First-principles data

diamond cubic Si, divacancy (V2) (V(Si)–V(Si)), charge -1, spin 1/2, about Cs symmetry, nucleus: Si with 4 Si at 2.36 Å, 9.69 Å from the atom with the most spin by DD-PBE0 on HSE06 geometries (remark: the ground state is unsure; may not be the lowest state of this charge; may be spin-contaminated; not the lowest state that a search found; the isotropic part lacks core polarization) -> ²⁹Si isotropic hyperfine coupling constant 18.2 MHz, anisotropic part b of the silicon-29 hyperfine interaction (where A∥ = a + 2b) 3.27 MHz